Simulation summary

Task: estimate the r2SCAN result for Ca2Ag3GaSn4 (P-4m2).
Answer: interband part of Im ε(ω) at a photon energy of 0.5 eV 32, interband part of Im ε(ω) at a photon energy of 0.75 eV 22, interband part of Im ε(ω) at a photon energy of 1 eV 22, interband part of Im ε(ω) at a photon energy of 1.25 eV 19, interband part of Im ε(ω) at a photon energy of 1.5 eV 24 and interband part of Im ε(ω) at a photon energy of 2 eV 21

Task: estimate the r2SCAN result for ZnGa4Al5 (Pmmm).
Answer: interband part of Im ε(ω) at a photon energy of 0.5 eV 72, interband part of Im ε(ω) at a photon energy of 0.75 eV 34, interband part of Im ε(ω) at a photon energy of 1 eV 26, interband part of Im ε(ω) at a photon energy of 1.25 eV 37, interband part of Im ε(ω) at a photon energy of 1.5 eV 64 and interband part of Im ε(ω) at a photon energy of 2 eV 19

Q: What does r2SCAN give for cubic Laves phase CeAl2?
A: The interband part of Im ε(ω) at a photon energy of 3 eV is 16 and the interband part of Im ε(ω) at a photon energy of 5 eV is 9.8.

Q: What does r2SCAN give for Mg2RhPd (Fm-3m)?
A: The interband part of Im ε(ω) at a photon energy of 3 eV is 9.7 and the interband part of Im ε(ω) at a photon energy of 5 eV is 5.2.